monoclinic Cs2N4ReSm (space group Pc) / DFT-r2SCAN / electronic permittivity by r2SCAN 4.93